DFT results

- Hf(NH2)F2*-to-Hf(HF)(NH)F* step over the Hf/N-terminated HfN(100) facet: optB88-vdW//rev-vdW-DF2 (remark: this method puts whole depositions too far uphill) reaction energy (each species adsorbed separately) 2.09 eV